Within rev-vdW-DF2, Ge2Ga2Te5 (space group P-3m1, No. 164) is found to have a density of 6.280 g/cm³, a mean distance to the nearest neighbour of 2.843 Å, a lattice constant a of 4.131 Å, a lattice constant c of 16.51 Å and a mean distance from the Ga site to its 6 nearest neighbours of 2.919 Å.

Within PBEsol, NaIn3 (space group Pm-3m) is found to have a density of 6.165 g/cm³, a mean distance to the nearest neighbour of 3.271 Å, a lattice constant a of 4.626 Å and a mean distance from the In site to its 12 nearest neighbours of 3.271 Å.

YScIr4 (space group F-43m, No. 216) was studied in PBEsol, where its density equals 14.71 g/cm³, its mean distance to the nearest neighbour equals 2.769 Å, its lattice constant a equals 7.415 Å and its mean distance from the Y site to its 16 nearest neighbours equals 3.109 Å.

Within PBEsol, In2GaAlSe6 (space group Cm) is found to have a density of 4.804 g/cm³, a mean distance to the nearest neighbour of 2.486 Å, a lattice constant a of 14.35 Å, a lattice constant b of 3.810 Å, a lattice constant c of 11.79 Å and a β of the conventional cell of 120.9 °.

Within PBEsol, BeGeSb2 (space group P3m1, No. 156) is found to have a density of 5.399 g/cm³, a mean distance to the nearest neighbour of 2.492 Å, a lattice constant a of 4.118 Å, a lattice constant c of 6.809 Å and a mean distance from the Sb site to its 4 nearest neighbours of 2.551 Å.

Within PBEsol, MgZnW2O6 (space group R3) is found to have a density of 8.716 g/cm³, a mean distance to the nearest neighbour of 1.989 Å, a lattice constant a of 4.874 Å, a lattice constant c of 15.38 Å and a mean distance from the W site to its 6 nearest neighbours of 2.039 Å.

Within LDA, AlYO3 (space group P3m1) is found to have a density of 4.773 g/cm³, a mean distance to the nearest neighbour of 1.959 Å, a lattice constant a of 3.300 Å, a lattice constant c of 6.044 Å and a mean distance from the Al site to its 7 nearest neighbours of 2.267 Å. As measured, AlYO3 (orthorhombic, Pnma) has a density of 5.35 g/cm³ (single crystal, undoped).

Within PBE+D3(BJ), NbMoSe3Te (space group P3m1, No. 156) is found to have a density of 7.133 g/cm³, a mean distance to the nearest neighbour of 2.594 Å, a lattice constant a of 3.399 Å, a lattice constant c of 25.74 Å and a mean distance from the Nb site to its 6 nearest neighbours of 2.632 Å.